At the r2SCAN meta-GGA level, gallium phosphide (110) covered by lithium shows a specific interface energy γi of -2.48 J/m2. Experiment gives LiCuS (phase not stated) an optical gap of 2.5 eV (assuming forbidden direct transition, sputtered film, optical transmission and reflection). According to HSE06 hybrid DFT, LiCuS (space group P63/mmc) has a computed band gap Eg of 2.07 eV. At the r2SCAN+rVV10 level, ferric oxide (01-12)/silicon (110) shows a work of interfacial separation of 2.00 J/m2, a minimum interfacial distance of 1.65 Å and an interface dipole potential of -0.539 eV. At the r2SCAN+rVV10 level, hexagonal carbon (0001)/tin dioxide (110), coincidence cell 2 shows a minimum interfacial distance of 2.85 Å and an interface dipole potential of -1.98 eV.